DFT results

Compound; System; Functional; Remark; ε(+1/-1) − E_VBM, 4H-SiC [eV]
interstitial H atom close to the interface between SiO2 and 4H-SiC(11-20); d = 4.3 Å from interface 1 into a-SiO2, bonding: 1 O (q = +1), 1 Si (q = -1); TASK; "one site in one model; not converged with the cell's size; the same calculation in HSE06 missed its lab check"; 2.04